DFT results

LiMnO2 (Pmmn) by r²SCAN+U => B0 116 GPa
BaAuZn2P (I4mm) by r2SCAN => average imaginary part of the interband relative permittivity (800–2500 nm) 9.1
Rh₄Ni₂Sc₂P (I4/mmm) by r2SCAN => R(450 nm) 50 %, R(550 nm) 59 %, R(633 nm) 61 %, R(650 nm) 61 %
ZnNb₃ (Pm-3m) by r2SCAN => interband imaginary permittivity ε″ at 0.5 eV 36, interband imaginary permittivity ε″ at 0.75 eV 35, interband imaginary permittivity ε″ at 1 eV 30, interband imaginary permittivity ε″ at 1.25 eV 27, interband imaginary permittivity ε″ at 1.5 eV 25, interband imaginary permittivity ε″ at 2 eV 27
Mo₃U₂Ge₄ (P2₁/c) by r2SCAN => Drude plasma frequency 1.84 eV, root-mean-square Fermi velocity 1.78 ×10⁵ m/s, ρλ 28.7 ×10⁻¹⁶ Ω m², ωp,min 1.69 eV, largest intraband plasma frequency 2.01 eV, ρ × λ (best axis) 25.1 ×10⁻¹⁶ Ω m²
PbTiO3 (R-3) by r2SCAN => m*_DOS (electrons) 4.4 m_e, effective DOS Nc (T = 300 K) 2.3e+20 per cm³, spacing of the two lowest CBs 0.16 eV, mh* 0.62 m_e, hole density-of-states effective mass 0.61 m_e, Nv at 300 K 1.2e+19 per cm³
Zn₅Au₆Sc (Cmmm) by r2SCAN => Sc 3d PDOS per atom integrated over occupied states 2.1, mean energy of the filled scandium 3d states measured from the Fermi level -2.84 eV, Au 5d PDOS per atom integrated over occupied states 9.7, mean energy of the filled gold 5d states measured from the Fermi level -5.16 eV, Zn 3d PDOS per atom integrated over occupied states 10, mean energy of the filled zinc 3d states measured from the Fermi level -7.89 eV
Al₉Pt₃Mg₂ (Cmcm) by r2SCAN => unscreened intraband plasma energy 3.29 eV, lowest of the three principal unscreened plasma energies 2.60 eV, energy of the lowest-lying plasmon 16.58 eV, fraction of incident sunlight absorbed by an opaque specimen 40 %, light transmittance τv of a 10 nm layer 14 %, bandwidth of hyperbolic dispersion 0.00 eV